DFT results

r2SCAN+rVV10 gives tetragonal Ba₂Zn₄Mn₂As₂Te₅ (space group I-4m2, tetragonal) a density of 5.76 g/cm³, an energy above competing phases of 35 meV/atom and a cohesive energy of 3.32 eV/atom.

r2SCAN meta-GGA predicts that orthorhombic NaAgF₄ (space group Pnna, orthorhombic) has a density of 3.97 g/cm³, an energy above competing phases of 98 meV/atom and a cohesive energy of 3.04 eV/atom. In experiments on NaAgF4 (KBrF4 type, I4/mcm), the density is 4.23 g/cm³ (powder, X-ray density).

r2SCAN meta-GGA gives monoclinic Cu₂PdGeO₅ (space group P2/m, monoclinic) a density of 6.70 g/cm³, an energy above competing phases of 33 meV/atom, a cohesive energy of 4.39 eV/atom and a states at Fermi level of 0.24 per eV per atom.

r2SCAN+U gives cubic NaCu₃Zn₂Ru₂O₁₂ (space group Pn-3, cubic) a density of 6.07 g/cm³ and an energy above competing phases of 25 meV/atom.

r2SCAN meta-GGA predicts that monoclinic BaLa₅Ir₃ (space group C2/m, monoclinic) has a density of 7.38 g/cm³, an energy above competing phases of 15 meV/atom, a cohesive energy of 5.42 eV/atom and a states at Fermi level of 0.72 per eV per atom.

r2SCAN meta-GGA gives Sr2TeO5 (space group C2/c) a density of 5.29 g/cm³, an energy above competing phases of 57 meV/atom and a cohesive energy of 4.79 eV/atom.

r2SCAN+rVV10 predicts that triclinic Au₃SeF (space group P-1, triclinic) has a density of 12.05 g/cm³, an energy above competing phases of 43 meV/atom, a cohesive energy of 3.45 eV/atom and a states at Fermi level of 0.14 per eV per atom.

r2SCAN meta-GGA predicts that monoclinic Ba₂Ru₂ZnSb₄ (space group P2/m, monoclinic) has a density of 7.04 g/cm³, an energy above competing phases of 109 meV/atom, a cohesive energy of 3.73 eV/atom and a states at Fermi level of 0.30 per eV per atom.

r2SCAN+U predicts that tetragonal TiRu₂O₆ (space group P4₂/mnm, tetragonal) has a density of 6.04 g/cm³ and an energy above competing phases of 39 meV/atom.

r2SCAN meta-GGA gives hexagonal Mn₂Ni₃Si₃ (space group P6₃/mmc, hexagonal) a density of 6.58 g/cm³, an energy above competing phases of 90 meV/atom, a cohesive energy of 4.73 eV/atom and a states at Fermi level of 0.49 per eV per atom.

r2SCAN+rVV10 predicts that monoclinic Ge₃Sb₄ (space group Pm, monoclinic) has a density of 6.02 g/cm³, an energy above competing phases of 40 meV/atom, a cohesive energy of 3.30 eV/atom and a states at Fermi level of 0.11 per eV per atom.

r2SCAN+U predicts that monoclinic Mn₃Au₄O₈ (space group P2/m, monoclinic) has a density of 9.82 g/cm³ and a states at Fermi level of 0.086 per eV per atom.

r2SCAN meta-GGA predicts that Fe4Co4PtGa (space group P4/mmm) has a density of 9.99 g/cm³, an energy above competing phases of 103 meV/atom, a cohesive energy of 4.82 eV/atom and a states at Fermi level of 0.41 per eV per atom.

r2SCAN meta-GGA predicts that rhombohedral Mg₁₄AlCr₃O₆(CO₃)₁₄ (space group R3, rhombohedral) has a density of 3.23 g/cm³, an energy above competing phases of 37 meV/atom and a cohesive energy of 5.74 eV/atom.

r2SCAN+rVV10 predicts that tetragonal MgSnSe (space group P4/nmm, tetragonal) has a density of 5.39 g/cm³, an energy above competing phases of 77 meV/atom, a cohesive energy of 3.57 eV/atom and a states at Fermi level of 0.17 per eV per atom.

r2SCAN meta-GGA predicts that SrTa3O4 (space group C2/m) has a density of 9.98 g/cm³, an energy above competing phases of 59 meV/atom, a cohesive energy of 7.14 eV/atom and a states at Fermi level of 0.33 per eV per atom.

r2SCAN meta-GGA gives cubic LiI a density of 4.08 g/cm³, an energy above competing phases of 23 meV/atom and a cohesive energy of 2.78 eV/atom. In the lab, LiI (Fm-3m) shows a density of 4.061 g/cm³ (single crystal, 298 K) and a cohesive energy of 130 kcal/mol (heat of vaporization).

r2SCAN meta-GGA gives orthorhombic Y₂MgPdO₅ (space group Pca2₁, orthorhombic) a density of 5.71 g/cm³, an energy above competing phases of 53 meV/atom and a cohesive energy of 6.03 eV/atom.

r2SCAN+rVV10 gives triclinic CeScCdH₇ (space group P1, triclinic) a density of 5.10 g/cm³, an energy above competing phases of 112 meV/atom, a cohesive energy of 3.02 eV/atom and a states at Fermi level of 0.18 per eV per atom.

r2SCAN meta-GGA gives rhombohedral Be₂AlF₇ (space group R-3, rhombohedral) a density of 2.36 g/cm³ and a cohesive energy of 5.38 eV/atom.

r2SCAN+rVV10 predicts that GaNbSbO5 (space group P-1) has a density of 6.03 g/cm³, an energy above competing phases of 78 meV/atom, a cohesive energy of 5.56 eV/atom and a states at Fermi level of 0.02 per eV per atom.

r2SCAN meta-GGA gives monoclinic GdZn₃O₄ (space group P2₁/m, monoclinic) a density of 6.73 g/cm³, an energy above competing phases of 81 meV/atom, a cohesive energy of 4.58 eV/atom and a states at Fermi level of 0.02 per eV per atom.

r2SCAN meta-GGA predicts that ReB2-type MnB2 (space group P63/mmc) has a density of 5.53 g/cm³, an energy above competing phases of 107 meV/atom, a cohesive energy of 5.44 eV/atom and a states at Fermi level of 0.23 per eV per atom. As measured, MnB2 (hexagonal, P6/mmm) has a density of 5.3 g/cm³ (298 K).

r2SCAN meta-GGA predicts that CsCl-type LaIn (space group Pm-3m, cubic) has a density of 6.80 g/cm³, an energy above competing phases of 19 meV/atom, a cohesive energy of 3.81 eV/atom and a states at Fermi level of 0.42 per eV per atom.